1. Rb3NaRu2O8 (space group P-3m1), F substituting for O (2-fold site), 1 in 24: RS-DDH (remark: doubtful) calculated maximum gap around the Fermi energy 3.546 eV, calculated gap between the highest occupied and lowest unoccupied levels 3.546 eV
2. CuIn (space group No. 194), substitutional Sn impurity at the In site, on 1 of 12 sublattice sites: r²SCAN (remark: doubtful) DOS within ~0.4 eV of E_F 0.377 states/eV per atom
3. Lu2Pt(010) surface (space group No. 62), film 6.9 angstroms in thickness: HSEsol work function Φ 3.39 eV
4. SrPd2Bi2 (space group No. 2), substitutional Mg impurity at the Bi site (5-fold site), on 1 of 12 sublattice sites: GGA-PBEsol substitution energy E_sub 0.52 eV
5. Mg2Pt9Ag (space group No. 123): GGA-PBEsol DOS within ~0.4 eV of E_F 0.758 states/eV per atom
6. Ag2HgSiS3Se (space group No. 8): GGA-PBEsol (remark: without LO-TO splitting) highest phonon wavenumber at q = 0 (without LO–TO splitting) 492 cm-1
7. Sc4Pd2AgIn (space group No. 166): GGA-PBEsol ΔH_f -0.62 eV per atom
8. CaPdAuGa2, (100) surface slab, film thickness ~8 Å, plane indexed on the ordered lattice: GGA-PBEsol work function Φ 3.92 eV